First-principles data

* anatase TiO2 with 2 Al for Ti and 1 Mo for Ti in 16 formula units, lowest arrangement found, stress-free, space group P-4m2, the ideal anatase cell's axes a ≤ b, single domain at 0 K and fixed strain: DFT (PBEsol) (remark: the same calculation in r2SCAN+rVV10 missed its lab check) average static dielectric constant 40.4, static dielectric constant ε0 in the a direction 47.3, static permittivity εb 47.3, εc(0) 26.8